Computed values

the reaction Ti(N(CH3)2)3(Cp)* → Ti(N(CH3)2)2(Cp)* + N(CH3)2* on Si-terminated C54-TiSi2(111) precovered with 7.7 CH3 per nm², 1.82 nm² cell by rev-vdW-DF2 (remark: the barrier may be too high, as the path starts above the reactants' lowest state; the surface itself rearranges; the layer rearranges into a higher form than its reference, and a lower one may exist) → length of the breaking Ti-N bond in the transition state 3.29 angstrom, imaginary frequency of the transition state (magnitude, rigid slab) 63 1/cm, Bader charge on the adsorbate in the transition state (net) -0.43 e, ΔE$_{ZPE}$‡ for the forward reaction 0.01 eV